First-principles data

Within r2SCAN+rVV10, the band of the bend of OH bonded to Si (the 2nd highest in wavenumber of 3 such; one mode per cell) at the reacting site before the step O-H* + SiH3(NiPr2) → O-SiH3* + HNiPr2 on a-SiO2 with 4.1 surface OH sites per nm² (lateral cell size 1.5 nm²) (remark: such values missed their lab check in r2SCAN+rVV10; one small patch, and a learned potential made the glass) is found to have a harmonic frequency of 921 cm⁻¹.
Within PBEsol at r2SCAN's lattice, the C_i-As_Si complex in Si-I (charge +1, C1 symmetry, local vibrational mode: the highest of 2) is found to have a harmonic frequency calculated in the 64-atom host supercell with one k-point of 981 cm⁻¹.
The N_O-Ca_Hf complex in monoclinic HfO2 in #14 (charge +1, at a 3-fold site of O, C1 symmetry, local vibrational mode: the only one, mainly a stretch of O-N) was studied in r²SCAN (remark: its lab check passed, but had no case like this), where its harmonic vibrational frequency equals 1373 cm⁻¹, its ν̃_harm (¹⁴N → ¹⁵N at the defect's N) equals 1348 cm⁻¹ and its ¹⁸O-labelled mode wavenumber in the harmonic approximation (label replacing one ¹⁶O at 1.27 Å from the N of the defect) equals 1339 cm⁻¹.